DFT results

near-interface Ge vacancy in SiO₂/Ge(001), 3.4 Å deep on the Ge side of interface 1, 4 Ge bonds at the site | HSE06 (remark: one site in one model; one charge is only metastable; not converged with the cell's size; this method missed its lab check) | defect level for the vertical transition from charge -2 to -3, measured from the germanium valence band edge: 0.91 eV | E_relax after vertical transition (-2 → -3): 0.11 eV | defect level for the vertical transition from charge -3 to -2, measured from the germanium valence band edge: 0.74 eV | E_relax after vertical transition (-3 → -2): 0.06 eV | offset ΔQ of the potential energy minima in the configuration coordinate diagram, -2/-3: 2.2 amu^½ Å